First-principles data

Os2OCl8 (C2/m, No. 12)
functional: r2SCAN+rVV10
atomisation energy per atom including spin-orbit effects: 3.41 eV per atom

LaTiPt2Zn (I-4m2, No. 119)
functional: r²SCAN
atomisation energy per atom including spin-orbit effects: 4.98 eV per atom

RhPt2Cu (I4/mmm, No. 139)
functional: r²SCAN
atomisation energy per atom including spin-orbit effects: 4.95 eV per atom

CuIrS2 (C2/m, No. 12)
functional: r²SCAN
atomisation energy per atom including spin-orbit effects: 4.39 eV per atom

Rb2Sc2HfS6 (C2/m, No. 12)
functional: r2SCAN+rVV10
atomisation energy per atom including spin-orbit effects: 5.17 eV per atom

OsF5 (P21/c)
functional: r2SCAN+rVV10
atomisation energy per atom including spin-orbit effects: 4.06 eV per atom

Na2PtF6 (P42/mnm, No. 136)
functional: r²SCAN
atomisation energy per atom including spin-orbit effects: 3.72 eV per atom

K2CrHf2S6 (C2/m, No. 12)
functional: r²SCAN
atomisation energy per atom including spin-orbit effects: 4.79 eV per atom

Rb3PtH5 (P4/mbm, No. 127)
functional: r²SCAN
atomisation energy per atom including spin-orbit effects: 2.54 eV per atom

Pt(NH3)4Cl2 (I4/mmm, No. 139)
functional: r2SCAN+rVV10
atomisation energy per atom including spin-orbit effects: 3.46 eV per atom

Rb2HfO2(OH)2 (C2/m, No. 12)
functional: r²SCAN
atomisation energy per atom including spin-orbit effects: 4.79 eV per atom

Ti3Ta3B4 (Amm2)
functional: r²SCAN
atomisation energy per atom including spin-orbit effects: 6.83 eV per atom

LuTaO4 (P21/c, No. 14)
functional: r²SCAN
atomisation energy per atom including spin-orbit effects: 7.34 eV per atom

Na3PtF7 (Cm, No. 8)
functional: r²SCAN
atomisation energy per atom including spin-orbit effects: 3.70 eV per atom

HfTiFe2Rh2Al2 (P-4m2, No. 115)
functional: r²SCAN
atomisation energy per atom including spin-orbit effects: 5.39 eV per atom

face-centered cubic Pt
functional: r²SCAN
atomisation energy per atom including spin-orbit effects: 5.15 eV per atom
measured: cohesive energy = 565 kJ/mol (atomisation enthalpy)

IrF3 (Fd-3m, No. 227)
functional: r²SCAN
atomisation energy per atom including spin-orbit effects: 3.79 eV per atom

Ca2WN3 (P-1)
functional: r²SCAN
atomisation energy per atom including spin-orbit effects: 5.46 eV per atom

RbIrF6 (R-3m)
functional: r²SCAN
atomisation energy per atom including spin-orbit effects: 3.72 eV per atom

K2PtP2 (Cmcm)
functional: r2SCAN+rVV10
atomisation energy per atom including spin-orbit effects: 3.52 eV per atom

C12H20Cl2N2OPt (P-1)
functional: r2SCAN+rVV10
atomisation energy per atom including spin-orbit effects: 4.43 eV per atom

LaTaON2 (P1, No. 1)
functional: r²SCAN
atomisation energy per atom including spin-orbit effects: 7.00 eV per atom

C13H11ClN2OPt (P-1)
functional: r2SCAN+rVV10
atomisation energy per atom including spin-orbit effects: 5.11 eV per atom

Na3MgIr2O6 (C2/m, No. 12)
functional: r²SCAN
atomisation energy per atom including spin-orbit effects: 4.50 eV per atom